First-principles data

r²SCAN with a full core hole run on reduced-density amorphous InGaZnO₄ (ρ = 5.53 g cm⁻³), O atom (neighbours Ga at 1.82 Å (which has 4 O), Ga at 1.86 Å (4 O), Zn at 2.02 Å (4 O); 2.41 Å from the defect) at an O vacancy (charge +2; the missing O was bonded to 3 Ga and 1 Zn; nearest metals Ga at 2.1 Å, Zn at 2.3 Å, Ga at 2.4 Å, Ga at 2.4 Å and Ga at 3.1 Å), broadening width 1 eV, energies corrected to reproduce the experimental peak in ZnO (remark: such values missed their lab check; a learned potential made the glass) finished: onset of the O K-edge absorption (where the cross-section reaches 0.25 Mb) = 532.55 eV, centroid of the O K-edge absorption (over 528 to 548 eV) = 538.47 eV, peak energy of the O K-edge absorption (the only peak) = 535.2 eV
r²SCAN with a full core hole run on a-In–Ga–Zn–O with cation ratio In:Ga:Zn = 3:2:1, O atom (neighbours Ga at 1.90 Å (which has 5 O), Zn at 1.97 Å (4 O), In at 2.19 Å (6 O), In at 2.23 Å (6 O)), non-defective cell, melt-quench realization 8, spectrum broadened by 1 eV, photon energies calibrated using the experimental ZnO peak (remark: such values missed their lab check; a learned potential made the glass) finished: onset of the O K-edge absorption (where the cross-section reaches 0.25 Mb) = 532.55 eV, centroid of the O K-edge absorption (over 528 to 548 eV) = 538.59 eV, peak energy of the O K-edge absorption (1st of 3 peaks) = 534.9 eV, peak energy of the O K-edge absorption (2nd of 3 peaks) = 537.1 eV, peak energy of the O K-edge absorption (3rd of 3 peaks) = 539.9 eV
r²SCAN with half a core hole run on amorphous indium-zinc oxide (1:3 In:Zn), O atom (neighbours Zn at 1.87 Å (which has 3 O), Zn at 2.02 Å (4 O), Zn at 2.08 Å (4 O), In at 2.26 Å (5 O); 1.49 Å from the defect) at an O vacancy (charge +2; the missing O was bonded to 1 In and 3 Zn; nearest metals Zn at 2.1 Å, Zn at 2.1 Å, In at 2.5 Å, Zn at 2.8 Å and In at 3.3 Å), broadening width 1 eV, energies corrected to reproduce the experimental peak in ZnO (remark: such values missed their lab check; a learned potential made the glass) finished: onset of the O K-edge absorption (where the cross-section reaches 0.25 Mb) = 531.89 eV, centroid of the O K-edge absorption (over 528 to 548 eV) = 538.58 eV, peak energy of the O K-edge absorption (1st of 4 peaks) = 534.2 eV, peak energy of the O K-edge absorption (2nd of 4 peaks) = 536.0 eV, peak energy of the O K-edge absorption (3rd of 4 peaks) = 540.3 eV, peak energy of the O K-edge absorption (4th of 4 peaks) = 543.9 eV
LAK with a full core hole on r²SCAN geometries run on a-In–Ga–Zn–O with cation ratio In:Ga:Zn = 1:3:2, O atom (neighbours Zn at 1.91 Å (which has 4 O), Zn at 1.93 Å (4 O), Zn at 2.01 Å (4 O), Ga at 2.23 Å (5 O)), non-defective cell, melt-quench realization 5, spectrum broadened by 1 eV, photon energies calibrated using the experimental ZnO peak (remark: such values missed their lab check; a learned potential made the glass) finished: onset of the O K-edge absorption (where the cross-section reaches 0.25 Mb) = 531.76 eV, centroid of the O K-edge absorption (over 528 to 548 eV) = 538.72 eV, peak energy of the O K-edge absorption (1st of 2 peaks) = 534.2 eV, peak energy of the O K-edge absorption (2nd of 2 peaks) = 540.1 eV
r²SCAN with a full core hole run on amorphous gallium-zinc oxide (1:1 Ga:Zn), O atom (of a hydroxyl; neighbours Ga at 1.86 Å (which has 4 O), Zn at 1.97 Å (4 O); H at 0.986 Å; 0.99 Å from the defect) at interstitial H (charge +1; as a hydroxyl; nearest metals Ga at 2.4 Å, Zn at 2.4 Å, Ga at 2.7 Å, Ga at 2.7 Å and Zn at 2.9 Å), broadening width 1 eV, energies corrected to reproduce the experimental peak in ZnO (remark: such values missed their lab check; a learned potential made the glass; includes a lasting rearrangement of the glass) finished: onset of the O K-edge absorption (where the cross-section reaches 0.25 Mb) = 533.92 eV, centroid of the O K-edge absorption (over 528 to 548 eV) = 539.65 eV, peak energy of the O K-edge absorption (the only peak) = 537.9 eV
LAK with a full core hole on r²SCAN geometries run on a-In–Ga–Zn–O with cation ratio In:Ga:Zn = 2:1:3, O atom (neighbours Zn at 1.93 Å (which has 4 O), Zn at 2.01 Å (3 O), Ga at 2.02 Å (4 O), Zn at 2.02 Å (4 O); 2.64 Å from the defect) at an O vacancy (charge 0; the missing O was bonded to 2 In, 1 Ga and 1 Zn; nearest metals In at 1.7 Å, Zn at 1.9 Å, Ga at 2.1 Å, In at 2.7 Å and Zn at 3.7 Å), broadening width 1 eV, energies corrected to reproduce the experimental peak in ZnO (remark: such values missed their lab check; a learned potential made the glass) finished: onset of the O K-edge absorption (where the cross-section reaches 0.25 Mb) = 531.39 eV, centroid of the O K-edge absorption (over 528 to 548 eV) = 538.77 eV, peak energy of the O K-edge absorption (1st of 2 peaks) = 535.2 eV, peak energy of the O K-edge absorption (2nd of 2 peaks) = 540.8 eV
r²SCAN with a full core hole run on a-In–Ga–Zn–O with cation ratio In:Ga:Zn = 2:3:1, O atom (of those within 4 Å) whose 1s level changes most at an O vacancy (charge 0) (remark: such values missed their lab check; a learned potential made the glass; some sites may ionize in a larger cell; some sites include a lasting rearrangement of the glass) finished: onset of the O K-edge absorption (where the cross-section reaches 0.25 Mb, with 1 eV broadening, calibrated to ZnO's measured peak, mean over the 3 sites where it's bonded to 3 In and 1 Zn) = 531.31 eV, onset of the O K-edge absorption (where the cross-section reaches 0.25 Mb, with 1 eV broadening, calibrated to ZnO's measured peak, mean over the 5 sites where it's bonded to 1 In and 2 Ga) = 531.82 eV, onset of the O K-edge absorption (where the cross-section reaches 0.25 Mb, with 1 eV broadening, calibrated to ZnO's measured peak, mean over the 4 sites where it's bonded to 1 In, 1 Ga and 1 Zn) = 531.69 eV, centroid of the O K-edge absorption (over 528 to 548 eV, with 1 eV broadening, calibrated to ZnO's measured peak, mean over 32 sites) = 538.50 eV, centroid of the O K-edge absorption (over 528 to 548 eV, with 1 eV broadening, calibrated to ZnO's measured peak, lowest of 32 sites) = 537.97 eV, centroid of the O K-edge absorption (over 528 to 548 eV, with 1 eV broadening, calibrated to ZnO's measured peak, highest of 32 sites) = 539.25 eV
r²SCAN with half a core hole run on a-In–Ga–Zn–O with cation ratio In:Ga:Zn = 1:2:1, mean spectrum of 8 random O atoms, non-defective cell, melt-quench realization 5, spectrum broadened by 1 eV, photon energies calibrated using the experimental ZnO peak (remark: such values missed their lab check; a learned potential made the glass) finished: onset of the O K-edge absorption (where the cross-section reaches 0.25 Mb) = 532.30 eV, centroid of the O K-edge absorption (over 528 to 548 eV) = 539.12 eV, peak energy of the O K-edge absorption (the only peak) = 537.7 eV
r²SCAN with half a core hole run on amorphous indium-zinc oxide (5:1 In:Zn), O atom (neighbours Zn at 2.05 Å (which has 5 O), In at 2.14 Å (5 O), In at 2.17 Å (6 O), In at 2.17 Å (5 O); 3.39 Å from the defect) at an O vacancy (charge +2; the missing O was bonded to 3 In and 1 Zn; nearest metals Zn at 1.3 Å, In at 2.3 Å, In at 2.4 Å, In at 2.9 Å and Zn at 3.2 Å), broadening width 1 eV, energies corrected to reproduce the experimental peak in ZnO (remark: such values missed their lab check; a learned potential made the glass; includes a lasting rearrangement of the glass) finished: onset of the O K-edge absorption (where the cross-section reaches 0.25 Mb) = 531.36 eV, centroid of the O K-edge absorption (over 528 to 548 eV) = 538.39 eV, peak energy of the O K-edge absorption (1st of 4 peaks) = 533.0 eV, peak energy of the O K-edge absorption (2nd of 4 peaks) = 535.4 eV, peak energy of the O K-edge absorption (3rd of 4 peaks) = 536.9 eV, peak energy of the O K-edge absorption (4th of 4 peaks) = 540.1 eV
r²SCAN with a full core hole run on amorphous gallium-zinc oxide (5:1 Ga:Zn), O atom (neighbours Ga at 1.83 Å (which has 4 O), Ga at 1.92 Å (5 O), Ga at 2.05 Å (5 O)), non-defective cell, melt-quench realization 6, spectrum broadened by 1 eV, photon energies calibrated using the experimental ZnO peak (remark: such values missed their lab check; a learned potential made the glass) finished: onset of the O K-edge absorption (where the cross-section reaches 0.25 Mb) = 532.73 eV, centroid of the O K-edge absorption (over 528 to 548 eV) = 538.87 eV, peak energy of the O K-edge absorption (1st of 3 peaks) = 534.3 eV, peak energy of the O K-edge absorption (2nd of 3 peaks) = 540.2 eV, peak energy of the O K-edge absorption (3rd of 3 peaks) = 545.5 eV
r²SCAN with half a core hole run on a-In–Ga–Zn–O with cation ratio In:Ga:Zn = 2:2:1, O atom (of a hydroxyl; neighbours In at 2.16 Å (which has 5 O), In at 2.24 Å (6 O), In at 2.30 Å (6 O); H at 1.020 Å; 1.02 Å from the defect) at interstitial H (charge +1; as a hydroxyl; nearest metals In at 2.3 Å, In at 2.6 Å, In at 2.7 Å, In at 2.7 Å and Ga at 3.0 Å), broadening width 1 eV, energies corrected to reproduce the experimental peak in ZnO (remark: such values missed their lab check; a learned potential made the glass; includes a lasting rearrangement of the glass) finished: onset of the O K-edge absorption (where the cross-section reaches 0.25 Mb) = 533.03 eV, centroid of the O K-edge absorption (over 528 to 548 eV) = 539.92 eV, peak energy of the O K-edge absorption (1st of 3 peaks) = 534.8 eV, peak energy of the O K-edge absorption (2nd of 3 peaks) = 541.2 eV, peak energy of the O K-edge absorption (3rd of 3 peaks) = 544.9 eV
LAK with a full core hole on r²SCAN geometries run on amorphous indium-gallium oxide (1:2 In:Ga), O atom (of those within 4 Å) whose 1s level changes most at an O vacancy (charge 0) (remark: such values missed their lab check; a learned potential made the glass; some sites may ionize in a larger cell; some sites include a lasting rearrangement of the glass) finished: onset of the O K-edge absorption (where the cross-section reaches 0.25 Mb, with 1 eV broadening, calibrated to ZnO's measured peak, mean over the 3 sites where it's bonded to 2 In and 2 Ga) = 531.63 eV, onset of the O K-edge absorption (where the cross-section reaches 0.25 Mb, with 1 eV broadening, calibrated to ZnO's measured peak, mean over the 14 sites where it's bonded to 1 In and 2 Ga) = 532.17 eV, centroid of the O K-edge absorption (over 528 to 548 eV, with 1 eV broadening, calibrated to ZnO's measured peak, mean over 33 sites) = 538.63 eV, centroid of the O K-edge absorption (over 528 to 548 eV, with 1 eV broadening, calibrated to ZnO's measured peak, lowest of 33 sites) = 538.12 eV, centroid of the O K-edge absorption (over 528 to 548 eV, with 1 eV broadening, calibrated to ZnO's measured peak, highest of 33 sites) = 539.17 eV, scatter (1σ) of the centroid of the O K-edge absorption (over 33 sites) = 0.30 eV
r²SCAN with half a core hole run on a-In–Ga–Zn–O with cation ratio In:Ga:Zn = 1:3:6, O atom (neighbours Ga at 1.80 Å (which has 4 O), Zn at 1.91 Å (4 O), Zn at 1.92 Å (5 O); 3.78 Å from the defect) at an O vacancy (charge 0; the missing O was bonded to 2 Ga and 1 Zn; nearest metals Ga at 1.0 Å, Ga at 2.0 Å, Zn at 2.4 Å, Zn at 3.1 Å and Zn at 3.6 Å), broadening width 1 eV, energies corrected to reproduce the experimental peak in ZnO (remark: such values missed their lab check; a learned potential made the glass) finished: onset of the O K-edge absorption (where the cross-section reaches 0.25 Mb) = 532.59 eV, centroid of the O K-edge absorption (over 528 to 548 eV) = 538.84 eV, peak energy of the O K-edge absorption (1st of 2 peaks) = 536.8 eV, peak energy of the O K-edge absorption (2nd of 2 peaks) = 545.6 eV
r²SCAN with half a core hole run on a-In–Ga–Zn–O with cation ratio In:Ga:Zn = 3:1:1, O atom (neighbours Ga at 1.82 Å (which has 4 O), In at 2.08 Å (6 O), In at 2.13 Å (5 O)), non-defective cell, melt-quench realization 6, spectrum broadened by 1 eV, photon energies calibrated using the experimental ZnO peak (remark: such values missed their lab check; a learned potential made the glass) finished: onset of the O K-edge absorption (where the cross-section reaches 0.25 Mb) = 531.97 eV, centroid of the O K-edge absorption (over 528 to 548 eV) = 538.81 eV, peak energy of the O K-edge absorption (1st of 4 peaks) = 533.7 eV, peak energy of the O K-edge absorption (2nd of 4 peaks) = 535.6 eV, peak energy of the O K-edge absorption (3rd of 4 peaks) = 538.2 eV, peak energy of the O K-edge absorption (4th of 4 peaks) = 541.3 eV
r²SCAN with a full core hole run on amorphous indium-zinc oxide (1:5 In:Zn), mean spectrum of 48 random O atoms, without defects, with a broadening of 1 eV, energy calibration based on the measured peak position of ZnO (remark: such values missed their lab check; a learned potential made the glass) finished: onset of the O K-edge absorption (where the cross-section reaches 0.25 Mb) = 531.80 eV, centroid of the O K-edge absorption (over 528 to 548 eV) = 538.58 eV, peak energy of the O K-edge absorption (the only peak) = 534.6 eV